Calculated properties

| Formula | Space group | Theory | Remark | Result |
|---|---|---|---|---|
| Al2 Cd3 Ga1 Sb3 Te3 | Cm | HSE06 | - | ΔE_mix vs. R3m CdAlSbTe and R3m CdGaSbTe 0.686 meV atom⁻¹; hole effective mass (harmonic mean over directions) 0.172 m_0 |
| Cd3AlGa2Sb3Te3 | Cm | LDA | doubtful: it includes the strain energy of another functional's geometry | ΔE_mix vs. R3m CdAlSbTe and R3m CdGaSbTe 1.556 meV atom⁻¹ |